Computed values

oxygen vacancy (V_O) in amorphous indium silicon oxide with In:Si = 14:1, mean over sites | HISS (remark: a learned potential made the glass; not checked against measurements; leaves out sites that trap nothing, so probably too deep for the whole film; some of its traps are shallow in r2SCAN, and may ionise in a larger cell) | transition level ε(2+/0) measured down from the CBM: -0.43 eV | energy separation E_C − E_T for the +2/0 transition, each charge state having made any downhill hop: -0.47 eV | E_CBM − E(+2/0) with both charge states at the same site: -0.11 eV
O vacancy holding one H in amorphous In-Si oxide (In:Si = 5:1), mean over sites | DD-PBE0 (remark: a learned potential made the glass; not checked against measurements; some of its traps are shallow in r2SCAN, and may ionise in a larger cell; leaves out sites that trap nothing; at some sites another trap is over 1 eV lower) | transition level ε(+/-) measured down from the CBM: -0.60 eV | energy separation E_C − E_T for the +1/-1 transition, each charge state having made any downhill hop: -0.77 eV
ordered Ge0.25Si0.75 (P-4m2), substitutional W impurity at the Si site, an ordered alloy, on the 1c site with 4 Si neighbours at a mean 2.36 Å | DD-RSH-CAM (remark: spin-orbit coupling matters here, and is left out; less sure for a partly filled d or f shell; a charge may not be stable; this method missed its lab check) | transition level ε(0/-) measured down from the CBM: 0.03 eV
Cl_O defect in a-Ga-Zn-O (Ga/Zn = 5/1), at an O site originally bonded to Ga at 1.84 Å, Ga at 1.92 Å, Ga at 1.96 Å | DD-PBE0 (remark: a learned potential made the glass; not checked against measurements; one site in one model; one of its charges may have a lower form) | transition level ε(+/-) measured down from the CBM: 0.07 eV
ordered Sc0.125Al0.875N (Cm), interstitial P atom, an ordered alloy | DD-RSH-CAM (remark: a lower state may be missing; not converged with the cell's size; this method missed its lab check) | transition level ε(0/-) measured down from the CBM: 2.24 eV
interstitial H in amorphous In-Al-Zn oxide (In:Al:Zn = 3:1:2), 154-atom sample no. 3 | HSE06 (remark: a learned potential made the glass; not checked against measurements; the RPA puts such levels lower in energy) | thermodynamic transition level (+1/-1) below E_C (most favorable site per charge state, only hydride configurations at q = -1): -1.00 eV | E_C − ε(+1/-1) with each charge state at its lowest-energy site: -0.73 eV
O_i defect in amorphous In-Ga-Zn oxide, cation ratio In:Ga:Zn = 2:1:1, at a site where it rests at charge 0 as a peroxide ion, with O bonded to In at 2.12 Å, In at 2.22 Å, and O bonded to Zn at 2.01 Å, In at 2.16 Å | r2SCAN (remark: a learned potential made the glass; not checked against measurements, and a related check on crystals missed; the RPA puts such levels lower in energy; one site in one model) | transition level ε(0/2-) measured down from the CBM: 0.19 eV
N on O's site in amorphous In-Ga-Zn oxide (In:Ga:Zn = 1:4:1), at an O site originally bonded to Ga at 1.85 Å, Ga at 1.91 Å, Ga at 2.01 Å | DD-PBE0 (remark: a learned potential made the glass; not checked against measurements, and a related check on crystals missed; one site in one model; includes a lasting rearrangement of the glass) | transition level ε(+/-) measured down from the CBM: 1.24 eV